Simulation summary

According to PBEsol on HSE06 geometries, the (V_O + V_O) complex in low quartz (SiO₂) (charge +1, spin 1/2, about C1 symmetry, nucleus: Si with 3 O at 1.62 to 1.64 Å and 1 Si at 2.41 Å, 2.41 Å from the atom with the most spin) (remark: this charge is never the stable one; the isotropic part lacks core polarization) has an isotropic part of the ²⁹Si hyperfine tensor of -290 MHz and an axial component b of the ²⁹Si hyperfine tensor (A∥ = a + 2b) of -12.9 MHz.

At the DFT (r2SCAN) level, the Ruᵢ defect in α-Al₂O₃ (total magnetization (μB): 0 for q = +2, 1 for q = +1) (remark: such values missed their lab check) shows an E_rel (q = +2, from the q = +1 geometry) of 1.68 eV, a S (q = +2, from the q = +1 geometry) of 23, an effective harmonic phonon energy of the q = +2 potential energy curve in the +2/+1 configuration coordinate diagram of 68 meV, an E_rel (q = +1, from the q = +2 geometry) of 1.68 eV, a S (q = +1, from the q = +2 geometry) of 24 and an effective harmonic phonon energy of the q = +1 potential energy curve in the +2/+1 configuration coordinate diagram of 64 meV.

At the harmonic transition-state theory on optB88-vdW//rev-vdW-DF2 level, the reaction SiH2Br2* → SiHBr2* + H* on Mo(111) (remark: the same calculation in rev-vdW-DF2 missed its lab check on barriers; it probably has a faster way to split; the saddle is mainly another motion than the bond's breaking; further bonds break past the saddle) shows a 200 °C forward rate constant, log10(k/s⁻¹) of 12.5, a 300 °C forward rate constant, log10(k/s⁻¹) of 12.6, a 400 °C forward rate constant, log10(k/s⁻¹) of 12.6, a lg(k_rev/s⁻¹) at 300 °C, site-normalised, unit coverages of -6.5 and a log10 of the fraction of gas-phase collisions with the surface that lead to reaction at 300 °C of 0.0.

According to r²SCAN-D4/SMD//B3LYP-D4 with 12 explicit outer waters, the ligand exchange [Mg(H₂O)₆]²⁺ + C₆H₄O₂²⁻ ⇄ [Mg(C₆H₄O₂)(H₂O)₄]⁰ + 2 H₂O in aqueous medium (ligand, in any protonation state: catecholate) (remark: the same calculation in ωB97M-V/SMD missed its lab check; the method's mean absolute error on like measurements is 1.9 log units) has a log10 of the complex formation constant at 25 °C of 9.7.

According to harmonic transition-state theory on r²SCAN+rVV10//rev-vdW-DF2, the reaction Zr(N(CH3)2)* → Zr* + N(CH3)2* on Si-terminated ZrSi2(021) (axes c < a < b) (remark: the same calculation in rev-vdW-DF2 missed its lab check on barriers; the barrier may be too low, as DFT didn't follow the whole path) has a 200 °C forward rate constant, log10(k/s⁻¹) of -4.3, a 300 °C forward rate constant, log10(k/s⁻¹) of -1.5, a 400 °C forward rate constant, log10(k/s⁻¹) of 0.4 and a lg(k_rev/s⁻¹) at 300 °C, site-normalised, unit coverages of 1.1.

At the DD-RSH-CAM level, the Mnᵢ defect in diamond cubic Si (remark: a lower state may be missing; this method missed its lab check) shows a most positive stable charge state of 2 e and a q_min (lowest stable charge state) of 0.00 e.

At the ωB97M-V//ωB97X-D3(BJ) level, the gas-phase dissociative ionization e⁻ + IrCp(CO)(PF3) → IrCp(PF3)⁺ + CO + 2 e⁻ (remark: not checked against measurements; far from the other functionals) shows a thermodynamic threshold (T = 0 K) of 9.79 eV.

According to DFT (r2SCAN), an O atom (bonded to 1 In and 2 Ga; 3.47 Å from the defect) at interstitial H (charge +1; as a hydroxyl; nearest metals Ga at 2.5 Å, Ga at 2.6 Å, In at 2.7 Å, In at 3.0 Å and In at 3.0 Å) in amorphous In-Ga mixed oxide with a molar In-to-Ga ratio of 1:1 (remark: not checked against measurements; a learned potential made the glass; without the cell's charged background, about 0.2 eV higher per unit of positive charge; with the core hole its sign may differ) has an O 1s binding energy shift in the initial-state approximation, relative to the O mean in the pristine film of 0.51 eV and an initial-state contribution to the O 1s binding energy shift, referenced to the same atom with no defect present of 0.09 eV.

According to RPBE + Boltzmann transport, HfNi₂Si₂ (I4/mmm, tetragonal) (remark: the same calculation in r2SCAN missed its lab check) has an electron-phonon resistivity at 373 K along [100] of 21.8 μΩ cm, an electrical resistivity due to phonon scattering at 373 K, current along c of 11.8 μΩ cm and a directionally averaged electron-phonon resistivity at 373 K of 17.0 μΩ cm.

At the LAK on r²SCAN geometries level, a Ga atom (neighbours O at 1.86, 1.91, 1.91 and 1.92 Å; nearest metal Ga at 2.82 Å; 1.78 Å from the defect) at an O vacancy holding one H (charge 0; as H on metal; the missing O was bonded to 3 Ga; nearest metals Ga at 1.4 Å, Ga at 1.8 Å, Ga at 2.6 Å, Ga at 3.4 Å and Ga at 3.5 Å) in amorphous Ga₂O₃ (remark: not checked against measurements; a learned potential made the glass; the isotropic part lacks core polarization; this form is never the stable one in HSE06) shows a ⁶⁹Ga Fermi-contact hyperfine constant of 314 MHz, a smallest-magnitude principal value of the ⁶⁹Ga hyperfine tensor of 282 MHz, an intermediate-magnitude ⁶⁹Ga A-tensor principal component of 287 MHz and a principal ⁶⁹Ga HFCC (largest in magnitude) of 374 MHz.

According to vdW-DF2, SiHMe3 adsorbed on bare NiAl(110) (coverage 1.08 per nm², intact) (remark: the same calculation in r2SCAN+rVV10 missed its lab check) has an adsorption energy (negative if bound) of -0.28 eV.

According to DFT (r2SCAN), an O vacancy in amorphous In-Zn oxide (In:Zn = 1:5) (150-atom sample no. 1) (remark: a learned potential made the glass; not checked against measurements; the RPA puts such levels lower in energy; corrected for the glass's own relaxation) has a (+2/0) charge transition level below the conduction band minimum, between the most stable site of each charge state of -0.40 eV.

According to r²SCAN+rVV10, the reaction Ni* + 2 Cl* + 2 CH3CN(g) → Ni vacancy + NiCl2(CH3CN)2(g) at a top Ni atom (originally bonded to 5 Cl) on NiCl₂ (101̄4) surface (A = 1.44 nm² per surface cell) (remark: not checked against measurements; another spin state is close in energy) has an overall energy of reaction per atom etched of 1.64 eV.

According to ωB97M-V//ωB97X-D3(BJ), the gas-phase dissociation Ni(MeCp)(OH)⁺ → Ni(OH)⁺ + MeCp (remark: not checked against measurements; spin-contaminated) has a dissociation energy at 0 K of 3.88 eV.

At the r²SCAN with half a core hole level, an O atom (neighbours Zn at 2.00 Å (which has 5 O), In at 2.10 Å (4 O), In at 2.30 Å (5 O), In at 2.31 Å (5 O); 2.6 Å from the defect) at an O vacancy (charge 0; the missing O was bonded to 1 In, 1 Ga and 1 Zn; nearest metals Ga at 1.6 Å, Zn at 1.7 Å, In at 2.3 Å, In at 3.0 Å and Zn at 3.1 Å) in amorphous mixed oxide of indium, gallium and zinc in the atomic proportions 4:2:3 (spectral broadening 1 eV, measured ZnO peak used as the energy calibration standard) (remark: such values missed their lab check; a learned potential made the glass) shows a leading-edge position of the O K-edge XAS at σ_abs = 0.25 Mb of 530.83 eV, a centroid energy of the O K-edge absorption spectrum between 528 and 548 eV of 538.20 eV, an energy position of peak 1 of 4 in the O K-edge X-ray absorption near-edge structure of 534.8 eV, an O K-edge NEXAFS peak energy (2nd peak out of 4) of 537.1 eV, an O K-edge XAS peak energy E_peak (3rd of 4) of 542.4 eV and an energy of the 4th of 4 peaks in the oxygen K-edge X-ray absorption spectrum of 547.0 eV.

According to PBE0-D3(BJ)//ωB97X-D3(BJ), the gas-phase dissociative electron attachment e⁻ + AsH(NMe2) → AsH + NMe2⁻ (remark: not checked against measurements) has a thermodynamic threshold (T = 0 K) of 1.92 eV.